Computed values

trigonal BaSrCu₂As₂ in P3̄m1, trigonal
functional: HSE06 hybrid DFT
remark: without LO-TO splitting
maximum zone-center phonon frequency (no LO-TO splitting): 183 cm^-1